Simulation summary

formula, space group, theory, remark, highest phonon wavenumber at q = 0 (without LO–TO splitting) [1/cm]
ZnHgSeTe, R3m, Stillinger-Weber (force field), without LO-TO splitting, 291